Computed values

Q: What does optB88-vdW//rev-vdW-DF2 give for the reaction RuF5* → RuF4* + F* on Ru(0001) precovered with 15.7 Zn per nm² (1.02 nm² cell) (remark: the same calculation in rev-vdW-DF2 missed its lab check on clean surfaces' barriers)?
A: The energy of the transition state relative to the gas-phase reactant is -2.89 eV and the energy of the transition state less that on the clean surface, both relative to the gas is 1.35 eV.

Q: What does RPBE//rev-vdW-DF2 give for dissociation of adsorbed N2H4 into 2 adsorbed NH2 on Mo(321) at a Br precoverage of 6.3 nm⁻² (in-plane cell area 1.11 nm²) (remark: any barrier to entering the layer is left out)?
A: The energy of the transition state relative to the gas-phase reactant is 0.09 eV.